DFT results

A slab cut parallel to the (001) plane of Ni3GeSi2 (thickness ≈ 8 Å, indexed as {101} in the underlying tetragonal cell, Pt substituted for the outermost Ni) was studied in optB88-vdW, where its density of states within about 0.2 eV of the Fermi level equals 0.486 states/eV per atom.
RbCuTe3 (C2/c, no. 15) was studied in vdW-DF3-opt2, where its calculated band gap equals 0.00 eV.
Within LDA, YAgSSe (R-3m, no. 166) is found to have a calculated widest gap near the Fermi level of 1.368 eV and a calculated gap between filled and empty levels of 1.368 eV.
Within rMS-RPBEl, Cs2GeF2Br3Cl (Fmm2, no. 42) is found to have a calculated band gap of 2.90 eV.
Within r²SCAN, the point defect Lu_Sc (next to 3 Sb, 2 Sc and 3 Te) in Sc10Sb3Te3 (P-62m, no. 189) (site fraction 1/20) is found to have a lattice constant a of 8.505 Å, a lattice constant c of 5.859 Å, a mean distance from the doped site to its 8 nearest neighbours of 3.027 Å and a change in volume per atom of 0.693 %.
Within MS-PBEl, the (010) surface of Ti3AuAl2 (Cmmm) (17.6 Å film) is found to have a calculated band gap of 0.00 eV.
Within HSE06, Mg4Rh8AlSi3 (Pm-3m, no. 221) is found to have an energy of formation of -1.03 eV/atom.
Within rev-vdW-DF2, TiSn2S2TeSe3 (Cm, no. 8) (remark: doubtful) is found to have an energy of mixing from TiSn2S2Se4 and TiSn2S2Te4 in the C2/m structure of -4.084 meV/atom.
Within r²SCAN, MoRu7 (11-20) (P-6m2, no. 187) (5.4 Å thick layer) is found to have a work function of 4.44 eV.
Within vdW-DF2, a neutral Ga vacancy in Sc2AgGa (P4/mmm) (32-atom cell) is found to have a density of states within about 0.4 eV of the Fermi level of 0.936 states/eV per atom.
Within HSE06, P substituting for Ge in PdGeS (Pca21) (1 in 8) is found to have a calculated widest gap near the Fermi level of 0.419 eV and a calculated gap between filled and empty levels of 0.000 eV.
Within r²SCAN-L, Ti8Si2C3N3 (P-3m1, no. 164) is found to have a density of states within about 0.4 eV of the Fermi level of 0.335 states/eV per atom.
Hf3Zr2WSi6C12 (P31m, no. 157) was studied in WC (remark: doubtful: it includes the strain energy of another functional's geometry), where its energy of mixing from HfZrSi2C4 and HfWSi2C4 in the P3m1 structure equals -8.121 meV/atom.
Within HSE06, the point defect Ag_Pt (next to 3 Al and 6 Hf) in HfPtAl (P-62m, no. 189) (site fraction 1/9) is found to have a substitution energy of 2.95 eV.
The (110) surface of ZrAg2In (Fm-3m) (7.1 Å film) was studied in PBEsol, where its work function equals 4.44 eV.
Within BEEF-vdW, a neutral Li vacancy in LiPd2 (Fd-3m) (24-atom cell, Li-rich) (remark: doubtful) is found to have a defect formation energy of 2.27 eV.
Within r²SCAN, Sb substituting for Si in CsKSiH6 (F-43m) (1 in 8) (remark: doubtful: the moment doesn't fit the electron count, so bands are partly filled on this k-mesh) is found to have a net spin moment of the cell of 0.750 μB and a largest spin moment on one atom of 0.070 μB.
Within r²SCAN, Ba2CaS3 (Immm, no. 71) is found to have a hole mass (harmonic mean over directions) of 0.619 m_e.
Ba3WO6 (C2/m) was studied in PET-MAD-S 1.6 (machine-learned potential), where its bulk modulus equals 100 GPa.
Within r²SCAN, Hf2NbGa (110) (P4/mmm, no. 123) (12.1 Å thick layer) is found to have a calculated band gap of 0.00 eV.
Within PBEsol, Ba2Cu3O5 (010) (Immm, no. 71) (7.9 Å thick layer) is found to have a surface energy of 0.78 J/m2.
The point defect Vac_Ba^{0} in Ba2BiNbO6 (R-3, no. 148) (supercell of 30 atoms) was studied in HSE06 (remark: doubtful: the result may have an error that comes from the set-up or the analysis), where its mean outward shift of the defect site's first shell of neighbours equals 0.218 Å.
The point defect Sn_Se (site 4 of 4) in 6R-TaSe2 (R3m, no. 160) (dopant: Sn, 25%) was studied in mTASK, where its density of states within about 0.4 eV of the Fermi level equals 0.428 states/eV per atom.
Within HSE06, TiZr8 (P6/mmm) is found to have a volume of 22.3 Å³/atom.